Relaxed structures from a DFT study of interstitial O near the interface of amorphous HfO2 on amorphous Al2O3

They can include metastable forms and reference structures, such as a clean host or a free molecule. Learned potentials proposed many of the starting structures, and made any amorphous part.

A periodic cell (Al104Hf80O317, charge +1, net moment 1 μB), relaxed in HSE06:
501
Lattice="11 11 0 -11 11 0 0 0 23.3476" pbc="T T T"
Al 3.312 7.153 0.01
Al 3.28 18.117 0.128
O 0.766 4.507 0.158
Hf 0.054 6.545 0.241
O 0.761 15.512 0.153
Hf 1.19 9.502 0.345
Hf 0.036 17.539 0.263
Hf 4.695 13.284 0.446
Hf 1.172 20.486 0.358
O -1.334 3.062 0.539
O 3.766 5.442 0.515
O -8.592 11.143 0.508
O 2.408 11.168 0.525
Hf -6.301 13.282 0.451
O -1.321 14.07 0.504
O 7.125 7.233 0.631
O -3.814 7.283 0.556
O 3.754 16.419 0.562
Hf 8.164 12.824 0.811
Hf -2.836 12.855 0.802
Hf -6.494 9.987 1.036
Hf 4.515 9.986 0.961
O 1.743 7.603 1.15
O -0.93 8.24 1.14
Hf 8.052 8.927 1.073
Hf -2.915 8.952 1.076
O 1.733 18.583 1.199
O -0.954 19.217 1.151
O 4.423 7.81 1.322
O -6.574 7.786 1.407
O -2.41 10.996 1.451
O 8.591 10.965 1.467
O -3.553 4.998 1.599
O -3.543 15.942 1.581
O 1.011 1.944 1.679
O 0.999 12.942 1.683
O -4.678 9.815 1.798
O 6.315 9.816 1.787
Hf -5.671 5.778 1.921
Hf 5.343 5.81 1.859
O -0.826 5.633 1.996
O -6.615 12.088 1.977
O 4.395 12.128 2.004
O -5.954 14.721 1.952
O 5.053 14.728 1.98
O -0.83 16.62 2.007
Hf 0.076 3.774 2.161
Hf 0.076 14.765 2.164
O 0.874 9.865 2.345
O 0.837 20.879 2.337
O 3.419 9.917 2.623
O -3.973 12.745 2.585
O 7.046 12.738 2.61
O -7.615 9.91 2.676
Hf -8.663 11.723 2.762
Hf 2.346 11.711 2.755
O 1.627 4.416 3.074
Hf 2.89 7.985 3.058
O 1.62 15.42 3.085
Hf 2.869 18.972 3.128
Hf -0.346 8.351 3.15
O -2.556 9.035 3.156
O 8.433 9.02 3.157
Hf -0.38 19.374 3.158
Hf -2.572 5.258 3.34
O 3.889 6.261 3.307
Hf -2.579 16.251 3.323
Hf -3.61 10.893 3.373
Hf 7.392 10.875 3.369
O 3.872 17.246 3.366
O -1.456 3.487 3.538
O -4.416 6.453 3.509
O -1.463 14.473 3.53
O -4.405 17.443 3.487
O 1.166 7.201 3.691
Hf -5.695 13.632 3.683
Hf 5.292 13.599 3.682
O 1.126 18.229 3.734
O -7.508 12.821 4.122
O 3.478 12.81 4.141
O -1.587 6.96 4.174
O -1.594 17.952 4.178
O -3.906 3.953 4.333
O -3.91 14.945 4.335
O 1.261 11.84 4.446
O -9.733 11.857 4.45
O -2.028 11.565 4.471
O 8.967 11.56 4.477
Hf 2.612 5.15 4.623
O -6.479 15.23 4.61
O 4.529 15.204 4.629
Hf -3.538 7.927 4.735
Hf 7.46 7.913 4.737
O -4.644 9.738 4.71
O 6.356 9.732 4.712
Hf 2.62 16.101 4.652
O 3.234 8.52 4.932
O -7.781 8.5 4.994
O -0.242 9.154 4.979
O -0.261 20.17 4.988
O -4.529 12.54 5.14
Hf -2.601 13.504 5.068
Hf 8.389 13.502 5.057
O 6.459 12.546 5.156
Hf -0.234 11.104 5.489
Hf 10.766 11.115 5.494
O 1.911 3.508 5.579
O 1.89 14.478 5.593
Hf -5.277 5.545 5.653
O -3.248 6.034 5.744
Hf -5.284 16.542 5.66
O -3.255 17.025 5.748
O -5.233 7.577 5.872
O 5.762 7.569 5.864
O 1.326 6.053 6.044
Hf -6.348 9.275 6.035
Hf 4.645 9.268 6.016
O -0.939 5.091 6.139
Hf -0.477 7.18 6.089
O 4.181 11.248 6.085
O -6.815 11.256 6.075
Hf -8.365 12.622 6.096
Hf 2.628 12.604 6.11
O -0.933 16.081 6.14
O 1.341 17.032 6.056
Hf -0.457 18.168 6.076
O -0.72 2.077 6.184
O -2.431 8.607 6.221
O 8.562 8.595 6.225
O -0.725 13.065 6.191
O 3.809 5.86 6.465
O 3.821 16.838 6.485
O -9.587 11.018 6.827
O 1.406 11.011 6.83
O -2.892 3.169 6.91
O -2.892 14.172 6.92
Hf 0.639 4.122 7.02
O -6.647 13.805 6.995
O 4.341 13.796 7.005
Hf 0.64 15.121 7.043
Hf -5.351 12.227 7.198
Hf 5.648 12.225 7.201
O 0.906 8.204 7.317
O 0.923 19.2 7.309
O -1.102 10.618 7.413
O 9.901 10.619 7.407
O -4.715 4.998 7.524
Hf -2.57 5.105 7.488
O -3.272 11.815 7.518
O 7.727 11.815 7.518
O -4.721 16.001 7.533
Hf -2.567 16.11 7.489
Hf -3.072 9.829 7.591
Hf 7.926 9.827 7.585
Hf 2.542 6.954 7.656
O -5.113 10.105 7.677
O 5.886 10.103 7.676
Hf 2.558 17.952 7.66
O 1.605 2.417 7.828
O -7.287 8.684 7.848
O 3.701 8.685 7.829
O 1.598 13.412 7.847
O -1.422 6.931 7.858
O -1.4 17.924 7.852
Hf -1.577 1.796 8.088
Hf -1.577 12.795 8.098
O -0.934 3.803 8.419
O 1.514 5.32 8.395
Hf 0.637 9.936 8.369
O -0.929 14.801 8.43
O 1.514 16.331 8.411
Hf 0.645 20.931 8.36
Hf -6.123 15.024 8.627
Hf 4.877 15.026 8.621
O -7.123 11.773 8.651
O 3.873 11.775 8.666
O -5.004 13.352 8.931
O 5.996 13.354 8.93
O 4.123 5.886 9.308
O 4.133 16.891 9.318
O -0.008 0.803 9.365
O -2.614 9.235 9.381
O 8.39 9.231 9.373
Hf -6.711 9.919 9.427
Hf 4.285 9.913 9.414
O -0.013 11.805 9.378
O -2.621 5.477 9.537
O -2.614 16.484 9.537
Hf -8.776 12.641 9.6
Hf 2.223 12.647 9.619
O 3.183 3.501 9.687
O -8.872 10.332 9.736
O 2.122 10.337 9.739
O 3.185 14.507 9.684
Hf -1.585 7.33 9.867
O 2.217 7.3 9.901
O -0.015 8.681 9.919
Hf -1.573 18.331 9.865
O 2.234 18.303 9.923
O -0.003 19.679 9.914
O -2.123 2.179 9.999
O -5.205 8.457 10.028
O 5.792 8.453 10.01
O -2.125 13.186 10.009
Hf 2.192 5.231 10.286
Hf 2.207 16.234 10.297
O -5.135 10.943 10.416
O 5.849 10.938 10.421
Hf -1.418 4.057 10.525
Hf -1.413 15.066 10.534
O 0.772 3.81 10.554
O 0.784 14.825 10.58
O -5.382 14.98 10.793
O 5.617 14.978 10.794
Hf -6.451 7.133 10.877
Hf 4.549 7.128 10.862
Hf -5.395 12.89 10.878
Hf 5.598 12.889 10.876
O -0.495 6.054 11.011
O -0.495 17.06 11.03
Hf -3.749 9.606 11.08
Hf 7.246 9.601 11.067
O -7.363 8.948 11.231
O 3.629 8.939 11.213
O -7.276 12.469 11.23
O 3.714 12.499 11.246
Hf -0.807 0.845 11.291
Hf 1.516 8.887 11.334
Hf -0.805 11.86 11.306
Hf 1.526 19.882 11.341
O -2.63 7.87 11.504
O -2.63 18.867 11.494
O 1.287 1.452 11.562
O 1.285 12.469 11.585
O -2.75 11.276 11.776
O 8.247 11.269 11.759
O 3.206 5.968 11.997
O -4.856 6.484 12.033
O 6.142 6.487 12.021
O 3.214 16.964 12.02
O -0.83 2.695 12.118
O -2.756 4.429 12.052
Al -4.487 4.739 12.061
O -0.004 10.128 12.103
O -0.83 13.717 12.124
O -2.755 15.44 12.055
Al -4.486 15.744 12.06
O -0.007 21.117 12.099
Al 0.871 3.175 12.207
Al 0.872 14.195 12.238
Al -8.261 12.215 12.706
Al 2.74 12.227 12.731
O -4.528 13.082 12.7
O 6.476 13.075 12.694
Al -0.265 6.28 12.761
O 1.105 7.456 12.809
Al -0.258 17.281 12.781
O 1.116 18.454 12.832
Al -3.519 7.322 12.98
O -4.174 9.087 13.007
O 6.829 9.085 12.993
Al -3.518 18.322 12.971
O 0.635 4.782 13.079
O 0.642 15.789 13.125
O -8.863 10.464 13.213
O 2.132 10.484 13.227
O 2.252 2.928 13.317
Al -2.877 12.334 13.331
Al 8.119 12.317 13.323
O 2.239 13.923 13.369
O -1.937 6.33 13.566
Al 2.733 6.643 13.601
O 4.256 11.658 13.636
O -1.938 17.341 13.576
Al 2.734 17.623 13.635
O -6.762 11.67 13.659
O -1.169 11.744 13.677
O 9.812 11.713 13.679
O -4.429 4.577 13.856
Al -10.66 10.665 13.858
Al 0.345 10.682 13.869
O -4.426 15.596 13.855
Al -2.637 4.534 13.966
O -7.459 8.206 14.015
O 3.538 8.219 13.981
Al -2.637 15.546 13.975
Al 5.635 12.548 14.187
Al -5.369 12.554 14.194
O -2.372 2.799 14.289
Al -7.424 10.032 14.268
Al 3.585 10.041 14.256
O -2.369 13.813 14.297
O 4.363 5.88 14.469
O -3.981 11.473 14.523
O 7.017 11.464 14.522
O 4.369 16.868 14.505
Al 1.511 4.138 14.621
O -4.254 7.306 14.748
O 6.745 7.308 14.736
Al -4.174 9.71 14.669
Al 6.834 9.696 14.659
Al 1.517 15.11 14.688
O 0.872 1.23 14.809
Al -0.78 2.116 14.885
O 0.867 12.212 14.891
Al -0.775 13.129 14.906
O 1.928 5.888 15.033
Al -6.111 7.532 15.032
Al 4.886 7.543 15
Al -5.634 15.619 15.118
Al 5.381 15.602 15.135
O 1.948 16.863 15.089
O -0.186 9.648 15.206
O -0.152 20.644 15.223
O -0.164 3.815 15.321
O -5.828 9.517 15.314
O 5.174 9.506 15.286
O -5.769 13.81 15.387
O 5.227 13.781 15.408
O -0.168 14.819 15.359
O -2.78 9.182 15.621
O 8.237 9.166 15.598
O -2.576 5.194 15.792
O -7.929 10.845 15.781
O 3.099 10.849 15.774
O -2.578 16.207 15.802
O 2.447 3.279 15.89
Al -2.799 7.306 15.883
Al -8.773 12.426 15.896
Al -2.784 18.291 15.867
Al 2.198 12.369 16.03
O 2.406 14.217 15.989
O -1.033 7.085 16.205
O -1.008 18.079 16.204
Al -1.67 10.429 16.329
Al 9.336 10.404 16.33
O -1.348 12.225 16.312
O 9.67 12.204 16.306
Al -0.755 5.186 16.407
Al -0.747 16.198 16.441
Al 0.043 8.462 16.493
Al 0.068 19.453 16.517
O 4.282 7.344 16.658
O -6.69 7.363 16.701
Al 2.295 6.307 16.76
Al 2.286 17.28 16.827
O -5.174 15.878 16.878
O 5.858 15.892 16.875
Al -6.653 10.349 17.005
Al 4.342 10.309 16.996
O 1.616 7.948 17.137
Al -5.487 13.439 17.158
Al 5.519 13.377 17.172
O 1.638 18.947 17.205
Al -3.363 4.649 17.318
O 0.736 5.531 17.302
O -5.705 11.767 17.337
O 7.258 13.844 17.345
Al -3.387 15.71 17.337
O 5.345 11.698 17.415
O -3.743 13.882 17.383
O 0.74 16.519 17.359
O -3.641 7.178 17.485
Al 8.524 12.645 17.535
O -3.651 18.144 17.463
O -0.655 9.709 17.623
O -2.979 11.004 17.58
O 8.019 10.974 17.58
O -8.607 12.662 17.599
Al -2.475 12.681 17.551
O -0.667 20.677 17.632
Al 2.492 3.488 17.691
O 2.51 12.562 17.736
Al -5.38 7.643 17.822
Al 5.602 7.606 17.787
Al 2.553 14.399 17.777
O -1.392 4.386 17.929
O 3.188 5.213 17.85
O 3.2 16.186 17.909
O 5.504 9.317 17.993
O -1.391 15.431 17.958
O -5.481 9.369 18.057
O 2.955 10.076 18.19
O -8.075 10.157 18.24
Al 4.873 4.98 18.446
O -6.642 14.174 18.398
O 4.42 14.171 18.4
Al 4.912 15.986 18.441
Al 6.811 10.304 18.64
Al 2.117 8.663 18.678
Al -4.081 10.256 18.674
Al 2.125 19.702 18.74
O 1.174 3.61 18.896
Al 0.15 5.101 18.979
Al -8.559 11.696 19.024
O 1.19 14.548 18.955
Al 0.177 16.04 19.025
O -1.892 2.042 19.117
O -3.365 5.115 19.061
O -1.812 13.09 19.106
O -3.38 16.156 19.078
O -5.67 6.587 19.174
O 5.299 6.577 19.155
Al -2.96 6.959 19.24
Al -0.284 10.386 19.22
Al 2.705 11.515 19.234
Al -0.363 21.391 19.221
Al -3.002 18.018 19.259
O 0.694 0.767 19.427
O -1.236 6.801 19.496
O -3.274 8.876 19.468
O 7.599 8.902 19.464
O 0.884 11.636 19.538
O -1.293 17.972 19.532
Al -2.161 3.82 19.571
Al -2.167 14.88 19.575
O 0.667 8.978 19.659
O 0.684 20.051 19.711
O 3.053 7.931 19.946
O 1.135 6.255 19.951
O 1.101 17.276 19.97
O 3.074 18.905 19.986
O -4.16 11.446 20.074
O 6.69 11.44 20.085
Al 0.858 2.443 20.192
O -6.878 11.126 20.17
O -8.368 13.009 20.245
Al 1.024 13.303 20.195
O 2.774 12.996 20.275
O -5.666 15.429 20.253
O 5.365 15.432 20.254
Al 0.02 7.544 20.449
O -1.495 10.818 20.396
O 9.424 10.775 20.406
Al -7.066 14.184 20.356
Al 3.995 14.215 20.382
O -0.662 4.102 20.529
O 3.784 10.65 20.527
Al -2.63 12.324 20.508
Al 8.253 12.273 20.524
O -0.721 15.25 20.548
Al 0.002 18.594 20.47
Al 2.702 6.31 20.778
O -7.753 10.356 20.754
O -3.146 14.056 20.835
Al 2.665 17.275 20.787
O 7.86 14.043 20.862
Al -5.223 6.062 20.956
Al 5.729 6.098 20.957
O -3.723 7.009 20.95
O -3.759 18.024 20.972
O 2.977 4.522 21.114
Al 3.976 8.899 21.138
O 2.991 15.526 21.127
Al -3.725 8.737 21.159
Al 7.234 8.76 21.176
Al -6.947 8.64 21.295
Al 5.279 11.315 21.254
Al -5.425 11.38 21.322
O -5.353 9.431 21.369
O -5.915 13.229 21.375
O 5.079 13.255 21.423
O 5.652 9.393 21.553
Al -4.613 14.505 21.601
Al 6.408 14.479 21.649
O 4.322 6.962 21.702
O -6.615 6.914 21.755
O 0.473 2.395 21.949
O 0.491 13.416 21.902
Al -1.457 10.651 22.14
O 0.05 8.065 22.154
Al 9.522 10.632 22.151
O 0.101 19.084 22.19
O -2.523 12.037 22.294
O 8.459 12.016 22.309
Al -0.623 3.847 22.385
O -4.546 5.098 22.371
O 1.942 6.342 22.421
O 8.372 9.307 22.429
O -2.646 9.357 22.41
Al -0.614 14.875 22.351
O -4.579 16.104 22.369
O 1.967 17.345 22.444
O -1.545 5.503 22.703
O -1.556 16.536 22.728
O 3.12 8.967 22.777
Al 2.514 4.561 22.89
O -7.819 8.903 22.868
O 0.072 10.955 22.898
Al 2.512 15.553 22.906
O 0.062 21.931 22.896
O -5.815 11.357 23.025
O 5.163 11.406 23.031
O -8.152 13.792 23.215
O 2.831 13.798 23.232
Al 1.355 1.549 23.291
Al -3.205 5.72 23.344
Al 1.349 12.561 23.29
O -4.39 13.713 23.257
O 6.621 13.735 23.311
Al -3.224 16.712 23.337

A periodic cell (Al104Hf80O317), relaxed in HSE06:
501
Lattice="11 11 0 -11 11 0 0 0 23.3476" pbc="T T T"
Al 3.33 7.156 0.008
Al 3.31 18.153 0.028
O 0.772 4.518 0.141
Hf 0.059 6.555 0.241
O 0.768 15.511 0.162
Hf 1.227 9.498 0.338
Hf 0.056 17.547 0.251
Hf 4.711 13.291 0.437
Hf 1.189 20.503 0.353
O -1.304 3.07 0.494
O 3.774 5.446 0.515
O -8.585 11.17 0.53
O 2.44 11.172 0.535
Hf -6.295 13.31 0.453
O -1.308 14.082 0.532
O 3.766 16.447 0.532
O -3.855 7.256 0.625
O 7.173 7.277 0.579
Hf -2.81 12.845 0.821
Hf 8.183 12.849 0.795
Hf -6.472 9.976 0.954
Hf 4.537 9.991 0.963
O -0.936 8.225 1.149
Hf -2.926 8.941 1.079
Hf 8.095 8.952 1.073
O 1.765 7.601 1.153
O 1.749 18.604 1.171
O -0.914 19.246 1.15
O -6.568 7.813 1.327
O 4.439 7.816 1.323
O -2.4 10.984 1.491
O 8.608 10.993 1.462
O -3.52 4.971 1.572
O -3.531 15.992 1.58
O 1.01 1.945 1.679
O 1.014 12.942 1.687
O -4.676 9.822 1.794
O 6.339 9.826 1.781
Hf -5.64 5.812 1.858
Hf 5.349 5.812 1.866
O -0.804 5.636 2.001
O 4.422 12.141 2.002
O -6.604 12.169 2.018
O 5.072 14.749 1.957
O -5.93 14.758 1.969
O -0.809 16.642 2.015
Hf 0.089 3.774 2.146
Hf 0.087 14.774 2.159
O 0.899 9.85 2.345
O 0.89 20.864 2.359
O -7.559 9.928 2.62
O 3.446 9.926 2.629
O -3.939 12.755 2.627
O 7.07 12.759 2.607
Hf -8.64 11.72 2.754
Hf 2.369 11.72 2.754
O 1.64 4.412 3.068
Hf 2.897 7.995 3.059
Hf -0.338 8.349 3.148
O 1.643 15.418 3.069
Hf 2.905 18.995 3.064
O -2.551 9.024 3.161
O 8.456 9.031 3.155
Hf -0.33 19.34 3.155
Hf -2.56 5.259 3.31
O 3.897 6.271 3.318
Hf -2.567 16.264 3.321
O 3.908 17.275 3.323
Hf -3.598 10.884 3.364
Hf 7.403 10.89 3.358
O -1.449 3.481 3.517
O -4.39 6.453 3.488
O -1.456 14.485 3.528
O -4.396 17.463 3.49
O 1.177 7.2 3.695
Hf -5.708 13.624 3.675
Hf 5.305 13.629 3.666
O 1.188 18.197 3.711
O 3.495 12.824 4.135
O -1.576 6.954 4.177
O -7.513 12.819 4.151
O -1.576 17.96 4.183
O -3.896 3.964 4.329
O -3.904 14.968 4.334
O 1.277 11.849 4.443
O -9.731 11.851 4.446
O -2.032 11.561 4.488
O 8.974 11.562 4.477
Hf 2.614 5.151 4.62
O -6.481 15.229 4.616
O 4.524 15.227 4.613
Hf 2.618 16.155 4.619
Hf -3.529 7.922 4.733
Hf 7.471 7.931 4.731
O -4.624 9.747 4.729
O 6.366 9.746 4.707
O -7.758 8.547 4.934
O 3.236 8.534 4.935
O -0.233 9.16 4.975
Hf 8.398 13.508 5.046
O -0.231 20.154 4.983
Hf -2.61 13.508 5.052
O -4.549 12.572 5.168
O 6.464 12.561 5.152
Hf -0.223 11.11 5.484
Hf 10.773 11.106 5.485
O 1.908 3.513 5.586
Hf -5.277 5.55 5.644
O 1.913 14.515 5.584
Hf -5.277 16.554 5.643
O -3.25 6.045 5.757
O -3.249 17.045 5.751
O -5.233 7.58 5.857
O 5.77 7.584 5.86
O 1.331 6.054 6.05
Hf -6.346 9.28 6.023
Hf 4.65 9.279 6.014
O -0.936 5.088 6.136
Hf -0.473 7.18 6.085
O -6.822 11.259 6.101
O 4.183 11.26 6.086
Hf -8.372 12.624 6.101
Hf 2.635 12.627 6.098
O -0.932 16.097 6.144
O 1.336 17.053 6.055
Hf -0.468 18.183 6.094
O -0.715 2.073 6.18
O -2.416 8.6 6.221
O 8.574 8.611 6.222
O -0.713 13.077 6.177
O 3.817 5.872 6.461
O 3.818 16.873 6.46
O -9.591 11.019 6.833
O 1.414 11.023 6.83
O -2.885 3.171 6.905
O -2.881 14.177 6.908
Hf 0.642 4.13 7.027
O -6.661 13.807 7.008
O 4.348 13.805 7.006
Hf 0.647 15.132 7.027
Hf -5.347 12.238 7.196
Hf 5.654 12.233 7.193
O 0.915 8.207 7.317
O 0.921 19.204 7.324
O -1.095 10.624 7.405
O 9.901 10.621 7.408
O -4.722 4.994 7.518
Hf -2.57 5.107 7.482
O -3.266 11.823 7.511
O 7.731 11.817 7.517
O -4.722 15.999 7.517
Hf -2.569 16.112 7.484
Hf -3.069 9.837 7.573
Hf 7.928 9.831 7.589
Hf 2.551 6.956 7.654
O -5.11 10.116 7.683
O 5.888 10.11 7.677
Hf 2.56 17.953 7.66
O 1.597 2.421 7.843
O -7.293 8.692 7.835
O 3.705 8.691 7.83
O 1.603 13.423 7.837
O -1.407 6.922 7.856
O -1.416 17.937 7.861
Hf -1.573 1.8 8.082
Hf -1.567 12.8 8.081
O -0.93 3.807 8.422
O 1.52 5.328 8.403
Hf 0.646 9.938 8.365
O -0.926 14.807 8.421
O 1.508 16.34 8.411
Hf 0.639 20.936 8.367
Hf -6.122 15.03 8.619
Hf 4.887 15.024 8.629
O -7.124 11.791 8.69
O 3.873 11.779 8.672
O 5.999 13.348 8.934
O -5 13.361 8.929
O 4.128 5.891 9.31
O 4.126 16.888 9.309
O -0.014 0.807 9.373
O -2.614 9.237 9.363
O 8.389 9.24 9.382
Hf -6.72 9.924 9.421
Hf 4.282 9.918 9.418
O -0.002 11.805 9.371
O -2.625 5.482 9.53
O -2.619 16.48 9.533
Hf -8.789 12.648 9.619
Hf 2.218 12.648 9.614
O 3.189 3.5 9.695
O -8.882 10.34 9.742
O 2.126 10.332 9.743
O 3.187 14.504 9.683
Hf -1.576 7.332 9.861
O 2.233 7.302 9.925
O -0.007 8.681 9.918
Hf -1.576 18.33 9.871
O 2.258 18.306 9.944
O -0.001 19.672 9.919
O -2.13 2.185 9.993
O -5.221 8.455 10.018
O 5.789 8.453 10.019
O -2.117 13.177 9.992
Hf 2.204 5.23 10.292
Hf 2.201 16.223 10.294
O -5.156 10.944 10.43
O 5.845 10.936 10.429
Hf -1.428 4.067 10.523
Hf -1.417 15.054 10.521
O 0.773 3.828 10.572
O 0.786 14.801 10.564
O -5.391 14.984 10.791
O 5.615 14.977 10.79
Hf -6.484 7.144 10.871
Hf 4.538 7.135 10.873
Hf -5.434 12.895 10.873
Hf 5.593 12.886 10.883
O -0.505 6.059 11.025
O -0.492 17.044 11.014
Hf -3.757 9.603 11.056
Hf 7.243 9.602 11.075
O 3.632 8.948 11.23
O -7.367 8.969 11.234
Hf -0.826 0.861 11.293
Hf -0.811 11.847 11.298
O -7.305 12.48 11.272
O 3.71 12.493 11.253
Hf 1.519 8.883 11.351
Hf 1.515 19.901 11.357
O -2.644 7.859 11.478
O -2.632 18.866 11.5
O 1.258 1.472 11.583
O 1.281 12.451 11.582
O -2.76 11.275 11.758
O 8.228 11.284 11.768
O -2.771 4.444 12.049
O 3.209 5.952 12.015
O -4.88 6.493 12.027
O 6.139 6.491 12.025
O -2.764 15.42 12.04
O 3.209 16.931 12.021
O -0.857 2.715 12.111
Al -4.501 4.752 12.057
O -0.016 10.114 12.104
O -0.836 13.702 12.113
Al -4.491 15.747 12.052
O -0.045 21.118 12.095
Al 0.841 3.201 12.23
Al 0.866 14.174 12.223
Al -8.301 12.236 12.74
Al 2.731 12.21 12.733
O -4.569 13.059 12.696
O 6.453 13.083 12.708
Al -0.27 6.278 12.778
O 1.11 7.443 12.829
Al -0.268 17.262 12.767
O 1.098 18.44 12.821
Al -3.524 7.32 12.962
O -4.152 9.086 12.983
O 6.835 9.086 13.005
Al -3.52 18.318 12.979
O 0.599 4.777 13.128
O -8.889 10.446 13.146
O 0.63 15.767 13.103
O 2.125 10.46 13.217
O 2.212 2.933 13.35
Al -2.902 12.319 13.317
Al 8.104 12.335 13.328
O 2.227 13.906 13.362
O -1.951 6.345 13.569
Al 2.741 6.603 13.636
O -1.942 17.316 13.559
Al 2.709 17.596 13.623
O -6.838 11.705 13.74
O -1.19 11.724 13.67
O 4.235 11.657 13.664
O 9.811 11.739 13.673
O -4.429 15.591 13.843
O -4.44 4.602 13.852
Al 0.328 10.663 13.871
Al 0.314 21.66 13.854
Al -2.649 4.542 13.967
O -7.485 8.175 13.951
O 3.529 8.197 14.008
Al -2.642 15.528 13.959
Al -7.463 9.999 14.194
Al -5.396 12.557 14.211
Al 5.615 12.554 14.208
O -2.379 2.81 14.291
Al 3.566 10.023 14.268
O -2.388 13.793 14.28
O 4.371 5.873 14.495
O -4.001 11.467 14.513
O 7.01 11.475 14.527
O 4.342 16.88 14.543
Al -4.164 9.702 14.643
Al 1.507 4.067 14.686
O -4.256 7.306 14.73
O 6.748 7.302 14.744
Al 6.824 9.709 14.667
Al 1.491 15.069 14.67
O 0.871 1.174 14.857
Al -0.786 2.109 14.903
O 0.853 12.194 14.88
Al -0.8 13.098 14.899
Al 4.887 7.538 15.027
Al -6.113 7.551 14.982
O 1.946 5.815 15.073
Al -5.605 15.622 15.137
Al 5.382 15.628 15.139
O 1.902 16.827 15.065
O -5.849 9.5 15.175
O -0.184 9.629 15.211
O -0.206 20.628 15.195
O 5.168 9.508 15.292
O -0.196 14.793 15.335
O -0.175 3.787 15.361
O -5.753 13.824 15.412
O 5.222 13.825 15.396
O -2.781 9.171 15.61
O 8.21 9.177 15.629
O -8.065 10.618 15.749
O -2.585 5.197 15.792
O 3.058 10.807 15.783
O -2.594 16.189 15.791
Al -2.781 7.287 15.858
Al -2.804 18.296 15.89
O 2.39 3.137 15.972
Al -8.797 12.258 16.019
Al 2.178 12.339 16.036
O 2.375 14.194 15.986
O -1.011 7.066 16.188
O -1.035 18.067 16.199
Al 9.309 10.419 16.348
O -1.356 12.199 16.317
O 9.637 12.214 16.315
Al -0.767 5.172 16.434
Al -1.69 10.402 16.366
Al -0.799 16.152 16.426
Al 0.052 8.448 16.499
Al 0.03 19.452 16.488
O 4.328 7.366 16.693
O -6.666 7.575 16.671
Al 2.244 6.24 16.805
Al 2.159 17.217 16.8
Al -6.772 9.965 16.878
O -5.92 11.641 16.904
O -5.141 15.908 16.881
O 5.838 15.937 16.882
Al 4.356 10.313 16.993
O 1.621 7.91 17.145
Al -5.48 13.382 17.192
Al 5.503 13.421 17.161
O 1.586 18.891 17.154
Al -3.378 4.717 17.35
O 5.286 11.752 17.309
O -3.741 13.841 17.329
Al -3.37 15.645 17.332
O 0.713 5.484 17.353
O 7.239 13.886 17.373
O 0.663 16.47 17.362
O -3.603 7.139 17.472
O -3.629 18.169 17.494
O -0.644 9.689 17.634
O -2.978 10.976 17.613
O 8.013 10.994 17.607
Al -2.473 12.651 17.569
Al 8.502 12.677 17.554
O -0.653 20.702 17.619
O -8.473 12.49 17.72
O 2.48 12.551 17.741
Al 2.552 3.345 17.752
Al 5.632 7.636 17.816
Al -5.316 7.658 17.802
Al 2.531 14.388 17.773
O 3.179 16.212 17.844
O -1.42 4.401 17.947
O 3.176 5.173 17.873
O -5.424 9.376 17.936
O -1.446 15.336 17.927
O 5.553 9.357 18.025
O -8.03 9.992 18.208
O 2.978 10.069 18.197
O -5.407 11.838 18.275
Al 4.884 4.998 18.425
O -6.615 14.187 18.371
O 4.387 14.201 18.396
Al 4.877 16.018 18.441
Al 2.135 8.653 18.672
Al 6.904 10.247 18.709
Al -4.185 10.355 18.721
Al 2.086 19.606 18.704
O 1.185 3.498 18.931
Al 0.188 5.003 19.027
O 1.177 14.553 18.958
Al 0.129 16.04 19.05
O -1.867 2.07 19.12
O -3.378 5.157 19.098
O -5.68 6.618 19.15
O -1.871 13.034 19.148
O -3.385 16.114 19.073
O 5.322 6.586 19.167
Al -0.285 10.371 19.235
Al -8.253 11.466 19.227
Al 2.696 11.508 19.24
Al -0.296 21.373 19.224
Al -2.993 7.014 19.29
Al -2.981 17.953 19.266
O -1.288 6.961 19.54
O -3.435 8.888 19.486
O 7.691 8.86 19.508
O -10.095 11.593 19.543
O -1.258 17.816 19.502
Al -2.179 3.86 19.583
O 0.871 11.638 19.551
Al -2.19 14.822 19.588
O 0.711 8.992 19.67
O 0.643 19.957 19.667
O 3.07 7.916 19.938
O 1.118 6.248 19.952
O 1.125 17.243 19.96
O 3.037 18.914 19.977
O 6.72 11.434 20.088
Al 1.047 2.261 20.187
Al 1.02 13.308 20.202
O -5.643 15.432 20.244
O -4.201 11.35 20.293
O -8.205 12.967 20.254
O 2.772 12.995 20.274
O 5.34 15.468 20.25
O -1.507 10.766 20.41
O 9.47 10.809 20.377
Al -7.008 14.212 20.373
Al 3.982 14.228 20.383
O -0.722 4.237 20.537
Al 0.025 7.569 20.458
O -7.19 10.62 20.544
O 3.795 10.647 20.53
Al 8.277 12.297 20.518
O -0.736 15.207 20.547
Al -0.003 18.527 20.463
Al -2.682 12.272 20.58
Al 2.698 6.31 20.769
O 7.842 14.053 20.85
Al 2.689 17.306 20.8
O -3.151 14.031 20.873
Al -5.264 6.115 20.971
Al 5.735 6.084 20.963
O -3.744 7.032 21.011
O -3.727 17.982 20.985
O 2.989 4.53 21.105
Al 3.997 8.89 21.131
O 2.982 15.532 21.129
Al 7.266 8.718 21.211
Al -3.769 8.781 21.208
Al -7.023 8.878 21.165
Al 5.296 11.316 21.243
Al -5.711 11.309 21.296
O -5.926 13.255 21.425
O 5.083 13.263 21.404
O 5.681 9.379 21.522
O -5.362 9.36 21.643
Al -4.604 14.483 21.643
Al 6.394 14.505 21.633
O -6.679 6.959 21.718
O 4.338 6.965 21.704
O 0.514 2.413 21.892
O 0.507 13.421 21.916
Al 9.552 10.65 22.122
O 0.098 8.102 22.172
Al -1.415 10.62 22.152
O 0.061 19.06 22.164
Al -0.599 3.873 22.34
O -2.416 12.044 22.345
O 8.491 12.032 22.296
O -4.585 5.113 22.385
O 1.956 6.351 22.416
O -2.609 9.336 22.439
O 8.406 9.329 22.421
Al -0.612 14.865 22.363
O -4.59 16.097 22.389
O 1.942 17.343 22.44
O -1.541 5.542 22.718
O -1.544 16.526 22.724
O -7.892 8.961 22.793
O 3.148 8.971 22.776
Al 2.521 4.572 22.883
O -10.917 10.95 22.882
O 0.117 10.956 22.9
Al 2.517 15.563 22.907
O 5.18 11.404 23.019
O -5.836 11.423 23.06
O -8.159 13.812 23.227
O 2.846 13.805 23.236
Al 1.368 1.568 23.286
Al -3.211 5.737 23.319
Al 1.366 12.558 23.294
O -4.359 13.72 23.302
O 6.632 13.737 23.289
Al -3.214 16.73 23.32
